First-principles data

corundum-type indium sesquioxide | PBEsol, with the gap widened to HSE06's | electronic permittivity with the gap widened to HSE06's: 4.4 | static permittivity with the gap widened to HSE06's: 12.6
ilmenite-type NaNbO3 in R-3 | PBEsol, with the gap widened to HSE06's | electronic permittivity with the gap widened to HSE06's: 3.6 | static permittivity with the gap widened to HSE06's: 14.8